{"compound": "Mg3CdSe4", "space_group": "P-43m", "method": "r2SCAN+rVV10", "mean onsite force constant of the magnesium atoms [N/m]": 99, "mean onsite force constant of the cadmium atoms [N/m]": 92, "mean onsite force constant of the selenium atoms [N/m]": 115}
{"compound": "LiCaBi", "space_group": "Pnma", "method": "r2SCAN+rVV10", "mean onsite force constant of the lithium atoms [N/m]": 39, "mean onsite force constant of the calcium atoms [N/m]": 56, "mean onsite force constant of the bismuth atoms [N/m]": 76}
{"compound": "La2Cu2O2TeS", "space_group": "P4mm", "method": "r2SCAN meta-GGA", "mean onsite force constant of the lanthanum atoms [N/m]": 178, "mean onsite force constant of the copper atoms [N/m]": 34, "mean onsite force constant of the oxygen atoms [N/m]": 137, "mean onsite force constant of the tellurium atoms [N/m]": 104, "mean onsite force constant of the sulfur atoms [N/m]": 90}
{"compound": "Sr2CaAs2", "space_group": "Ibam", "method": "r2SCAN+rVV10", "mean onsite force constant of the strontium atoms [N/m]": 60, "mean onsite force constant of the calcium atoms [N/m]": 95, "mean onsite force constant of the arsenic atoms [N/m]": 81}
{"compound": "MgCd2S3", "space_group": "Imm2", "method": "r2SCAN meta-GGA", "mean onsite force constant of the magnesium atoms [N/m]": 110, "mean onsite force constant of the cadmium atoms [N/m]": 96, "mean onsite force constant of the sulfur atoms [N/m]": 126}
{"compound": "Ag2Bi2Al2S3Cl8", "space_group": "P-62c", "method": "r2SCAN+rVV10", "mean onsite force constant of the silver atoms [N/m]": 56, "mean onsite force constant of the bismuth atoms [N/m]": 125, "mean onsite force constant of the aluminum atoms [N/m]": 257, "mean onsite force constant of the sulfur atoms [N/m]": 140, "mean onsite force constant of the chlorine atoms [N/m]": 86}
{"compound": "α-NaFeO2-type SrHfN2", "method": "r2SCAN meta-GGA", "mean onsite force constant of the strontium atoms [N/m]": 142, "mean onsite force constant of the hafnium atoms [N/m]": 242, "mean onsite force constant of the nitrogen atoms [N/m]": 168}
{"compound": "Cu2GeSe3", "space_group": "Cc", "method": "r2SCAN meta-GGA", "mean onsite force constant of the copper atoms [N/m]": 67, "mean onsite force constant of the germanium atoms [N/m]": 169, "mean onsite force constant of the selenium atoms [N/m]": 133}
{"compound": "Dy4B6O15", "space_group": "C2/c", "method": "r2SCAN meta-GGA", "mean onsite force constant of the dysprosium atoms [N/m]": 232, "mean onsite force constant of the boron atoms [N/m]": 503, "mean onsite force constant of the oxygen atoms [N/m]": 348}
{"compound": "Bi6MnTe10", "space_group": "R-3m", "method": "r2SCAN+rVV10", "mean onsite force constant of the bismuth atoms [N/m]": 73, "mean onsite force constant of the manganese atoms [N/m]": 44, "mean onsite force constant of the tellurium atoms [N/m]": 68}
{"compound": "huntite-type gadolinium aluminum borate", "method": "r2SCAN meta-GGA", "mean onsite force constant of the gadolinium atoms [N/m]": 222, "mean onsite force constant of the aluminum atoms [N/m]": 314, "mean onsite force constant of the boron atoms [N/m]": 640, "mean onsite force constant of the oxygen atoms [N/m]": 377}
{"compound": "Ru4Al3B2", "space_group": "P4/mmm", "method": "r2SCAN meta-GGA", "mean onsite force constant of the ruthenium atoms [N/m]": 284, "mean onsite force constant of the aluminum atoms [N/m]": 158, "mean onsite force constant of the boron atoms [N/m]": 170}
{"compound": "KMn(CN)3", "space_group": "P21/c", "method": "r2SCAN meta-GGA", "mean onsite force constant of the potassium atoms [N/m]": 22, "mean onsite force constant of the manganese atoms [N/m]": 310, "mean onsite force constant of the carbon atoms [N/m]": 658, "mean onsite force constant of the nitrogen atoms [N/m]": 589}
{"compound": "CdZnSeS", "space_group": "P3m1", "method": "r2SCAN meta-GGA", "mean onsite force constant of the cadmium atoms [N/m]": 109, "mean onsite force constant of the zinc atoms [N/m]": 78, "mean onsite force constant of the selenium atoms [N/m]": 141, "mean onsite force constant of the sulfur atoms [N/m]": 114}
{"compound": "RbCeSe2", "space_group": "R-3m", "method": "r2SCAN+rVV10", "mean onsite force constant of the rubidium atoms [N/m]": 34, "mean onsite force constant of the cerium atoms [N/m]": 115, "mean onsite force constant of the selenium atoms [N/m]": 73}
{"compound": "Ca2HfSnO6", "space_group": "P21/c", "method": "r2SCAN meta-GGA", "mean onsite force constant of the calcium atoms [N/m]": 122, "mean onsite force constant of the hafnium atoms [N/m]": 388, "mean onsite force constant of the tin atoms [N/m]": 435, "mean onsite force constant of the oxygen atoms [N/m]": 193}